First-principles data

compound  symmetry  case  functional  remark  result
free-standing ZrO₂ slab (parent phase: tetragonal P42/nmc, orientation: (110), cation layers: 5)  -  indices based on a 3.6 × 3.6 × 5.2 Å unit cell, bare surfaces, symmetry preserved  r2SCAN+rVV10  not checked against measurements; keeps its phase only while its symmetry is held  cation sublattice layer spacing L1–L2 (L1 at the surface, both faces averaged) 2.600 Å; cation sublattice layer spacing L2–L3 (L1 at the surface, both faces averaged) 2.573 Å
clean monoclinic HfO₂(1̄11)  -  ordered monolayer of the carboxylic acid C11H5F17O2 (R-COOH → RCOO* + H*, R = 1H,1H,2H,2H-perfluorodecyl, H* on a surface anion), coverage 3.44 molecules nm⁻², 3 per surface cell  BEEF-vdW on rev-vdW-DF2 geometries  this kind of calculation missed its lab check; such changes were mostly too negative  Φ_coated − Φ_uncoated (step in E_vac at zero band bending) -0.36 eV
layered hexagonal (held flat) AlN with Ca on 25% of the cation sites and Ta on 12.5% of the cation sites  -  stress-free, one quasi-random Al30Ca12Ta6N48 cell  r2SCAN+rVV10  -  N effective coordination number 4.0; average bond length of N 2.018 Å
rhodium deposition on Rh(111) by thermal ALD cycles of an (EtCp)Rh(CO)2 dose, exposure to CH₃CH₂I and a final H₂ step  -  doses: 10 Pa for 2 s then 100 Pa for 10 s then 100 Pa for 10 s, with 5 s purges  a mean-field microkinetic model on RPBE//rev-vdW-DF2 (worse than guessing on published processes)  this model missed its lab check; the model has no sink for the precursor's carbon, so any that stays limits growth; unlimited, CVD-like growth from an endless supply of gas, with solid C favoured; may be a numerical spike  net Rh deposition per ALD cycle at 100 °C 4.2 atoms/nm²; net Rh deposition per ALD cycle at 200 °C 5.0 atoms/nm²
non-crystalline HfAl₂O₅  -  reaction Hf-O + HF → Hf-F + H-O of one molecule with one Hf-O bond, site: one bond selected for low TS energy, length: 2.01 Å, attacked Hf neighbours: 6 O, leaving O neighbours: 2 Al + 1 Hf, angles to the bond at O: 107°, 136°  PBE0-D3(BJ) on r2SCAN+rVV10 geometries  a learned potential made the glass  calculated supercell bandgap at the Γ point prior to insertion of the molecule 6.43 eV
clean Ru(0001) surface  -  reaction RuO4 → RuO3* + O* at a full inhibitor layer of 1,2,4-triazole (bound by triazole → C2H3N3*; 3.8 per nm²), less one molecule per cell,, 1.57 nm² of surface per supercell  r2SCAN+rVV10  not checked against measurements; from a constrained structure, not a true saddle  apparent barrier (transition state vs. separated reactants) -5.10 eV; change in transition-state energy due to the inhibitor (inhibited − uninhibited, most favorable site on each) 0.16 eV
alpha-quartz O₂Si  No. 154  oxygen–silicon divacancy (VO–VSi), μ_tot(q = -1) = 1 μB, μ_tot(q = -2) = 0 μB  DD-r2SCAN  it has rearranged away from the named sites  ΔQ (-1/-2) 2.72 amu^½ Å; max. atomic displacement, -1/-2 0.34 Å
4H-SiC  P63mc  Sn migration by the vacancy mechanism, path: the lowest for long-range travel within one plane, on Si's site, paired with a vacancy of Si, charge 0  HSE06  not checked against measurements  Em 6.32 eV